Q: What does PET-MAD-S 1.6 (machine-learned potential) give for a neutral Ag-on-Au antisite in AuAgTe4 in P2/c (24-atom cell, from the pure elements)?
A: The formation energy is 0.3 eV.

Q: What does r2SCAN give for a neutral Rh-on-Ti antisite in MgTi2Rh3 in P4/mmm (24-atom cell, from the pure elements)?
A: The formation energy is 1.5 eV.